{"compound": "tetragonal BaPdSnSi2", "space_group": "I4mm, no. 107", "method": "DFT-r2SCAN", "unscreened Drude plasma energy [eV]": 5.11, "lowest bare plasma energy over all polarisations [eV]": 3.85, "first (lowest) plasmon energy [eV]": 12.83, "solar absorptance of an opaque sample [%]": 42, "visible transmittance T_vis at a film thickness of 10 nm [%]": 24, "width of the hyperbolic frequency range [eV]": 0.00}
{"compound": "rhombohedral Pt3Ag", "space_group": "R-3m, no. 166", "method": "DFT-r2SCAN", "unscreened Drude plasma energy [eV]": 6.84, "lowest bare plasma energy over all polarisations [eV]": 4.15, "−ε1/ε2 at 633 nm": 0.79, "solar absorptance of an opaque sample [%]": 25, "visible transmittance T_vis at a film thickness of 10 nm [%]": 23, "width of the hyperbolic frequency range [eV]": 0.00}